DFT results

PBEsol gives ZnSiPSb (space group Cc) (+0.75% biaxial strain in the (001) plane) (remark: doubtful) a low-frequency dielectric constant of 15.8.
PET-OMat-S (machine-learned potential) gives La2Ir2Ni (space group Immm) (+3% biaxial strain in the (001) plane) an energy relative to the unstrained structure of 21.98 meV per atom and a half-trace of the in-plane stress tensor (compression negative) of 5.334 GPa.